Q: What does CHGNet 0.3.0+D3(BJ) (machine-learned potential) give for ordered MoS0.25Se1.75 in Pm, #6 (ε_[100] = +2%, uniaxial)?
A: The volume per atom is 19.6 A^3/atom.

Task: estimate the SevenNet-l3i5 (machine-learned potential) result for ordered In0.5GaAl0.5O3 in Cm, #8 ((001) in-plane biaxial strain of +1.6%).
Answer: volume per atom 11.8 A^3/atom